Calculated properties

Compound  System  Theory  Remark  Thermochemical onset at 0 K [eV]
loss of Cl⁻ from AlCl₃(OH₂) on gas-phase electron attachment to leave neutral AlCl₂(OH₂)  -  B2GP-PLYP-D3(BJ)//ωB97X-D3(BJ)  not checked against measurements  1.70
gas-phase dissociative electron attachment e⁻ + ZrCl(NMe2) → Zr(NMe2) + Cl⁻  -  ωB97M-V//ωB97X-D3(BJ)  not checked against measurements; a ground state's spin is unsure  1.59
gas-phase dissociative ionization e⁻ + SiCl3(NMe2) → SiCl2(NMe2)⁺ + Cl + 2 e⁻  -  B2GP-PLYP-D3(BJ)//ωB97X-D3(BJ)  not checked against measurements  11.24
the gas-phase dissociative electron attachment e⁻ + MgBr2 → MgBr⁻ + Br  -  PBE0-D3(BJ)//ωB97X-D3(BJ)  not checked against measurements  2.42
ionizing electron–W(C₆H₆)(CO)₃ collision in the gas phase that yields the W(CO)₃ cation, a neutral C₆H₆ fragment and 2 free electrons  -  B2GP-PLYP-D3(BJ)//ωB97X-D3(BJ)  not checked against measurements  11.77
gas-phase dissociative electron attachment e⁻ + GeH(OMe)2 → Ge(OMe)2⁻ + H  -  ωB97M-V//ωB97X-D3(BJ)  not checked against measurements  0.82
gas-phase dissociative ionization e⁻ + InMe(OSiH3) → InMe + SiH3O⁺ (rearranged) + 2 e⁻  -  ωB97M-V//ωB97X-D3(BJ)  not checked against measurements  8.85
gas-phase ion-pair formation e⁻ + InH2(SiMe3) → InH2⁻ + SiMe3⁺ + e⁻  -  CCSD(T)//ωB97X-D3(BJ)  not checked against measurements  7.54
the gas-phase dissociative ionization e⁻ + CF3C≡CF → CF3 + C2F⁺ + 2 e⁻  parent molecule: tetrafluoropropyne  B2GP-PLYP-D3(BJ)//ωB97X-D3(BJ)  this method's mean absolute error is over its lab check's limit  16.59
O atom elimination from TiOI₂ upon gas-phase electron capture to leave the TiI₂⁻ anion  -  PBE0-D3(BJ)//ωB97X-D3(BJ)  not checked against measurements; a ground state's spin is unsure  4.52
gas-phase dissociative electron attachment e⁻ + Al(tBu) → Al + tBu⁻  -  CCSD(T)//ωB97X-D3(BJ)  not checked against measurements  2.52
gas-phase dissociative ionization e⁻ + iPrNH2 → iPr⁺ + NH2 + 2 e⁻  parent molecule: isopropylamine  CCSD(T)//ωB97X-D3(BJ)  -  11.02
gas-phase reaction e + Hf(SH)₂ → Hf(SH)⁻ + SH (dissociative attachment, rearranged anion)  -  PBE0-D3(BJ)//ωB97X-D3(BJ)  not checked against measurements  1.38
dipolar dissociation (DD) channel e⁻ + (CF₃)₂C=CH₂ → H⁻ + [(CF₃)₂CCH]⁺ + e⁻ (gas phase)  parent molecule: hexafluoroisobutene  CCSD(T)//ωB97X-D3(BJ)  not checked against measurements  13.89
the gas-phase dissociative ionization e⁻ + SbCl2(NCO) → SbCl(NCO) + Cl⁺ + 2 e⁻  -  PBE0-D3(BJ)//ωB97X-D3(BJ)  not checked against measurements  16.35
loss of H⁻ from GeH₃(SiH₃) on gas-phase electron attachment to leave neutral GeH₂(SiH₃)  -  ωB97M-V//ωB97X-D3(BJ)  not checked against measurements  2.68